Simulation summary

Q: What does r²SCAN+SOC give for a (100) slab of Ti4MoC4 (space group I4/m) (film 6.8 angstroms in thickness)?
A: The workfunction is 3.79 eV.

Task: estimate the PBEsol result for Ca at the Ti position in ramsdellite TiO2 (space group Pnma) (x_Ca = 12.5%).
Answer: length of lattice vector a 9.938 Å, lattice constant b 3.000 Å, c 4.973 Å, average distance from the impurity site to the 6 nearest atoms 2.255 Å and per-atom volume change ΔV/V_0 9.500 %

Task: estimate the HSE06 result for the (010) surface of Ba3Sr2Pt (space group Immm) (12.3 Å film).
Answer: workfunction 2.42 eV

Q: What does PBEsol give for a neutral Ru-on-La antisite (site 3 of 3) in La5Ru2Sn (space group Fmmm) (32-atom cell)?
A: The mean radial displacement of the defect's first coordination shell (positive outward) is -0.123 Å and the largest displacement magnitude among host-lattice atoms is 0.798 Å.

Task: estimate the HSE06 result for a (110) slab of ScHfZn2 (space group Fm-3m) (film 6.9 angstroms in thickness) (remark: doubtful: it includes the strain energy of another functional's geometry).
Answer: E_surf 1.63 J/m2

Q: What does AM05 give for Pb substituting for Al (11-fold site) in MgPtAl5 (space group P4/mmm) (1 in 20)?
A: The D(E) averaged from about 0.4 eV below to about 0.4 eV above E_F is 0.344 states/eV per atom.

Q: What does r2SCAN give for a neutral Nb-on-Fe antisite in NbFe2 (space group Fd-3m) (Fe-rich environment, 24 atoms per supercell)?
A: The formation energy E_f is 0.60 eV.

Q: What does PBEsol give for the (110) surface of RbAlO2 (space group I-42d) (4.0 Å film)?
A: The EA is 2.00 eV.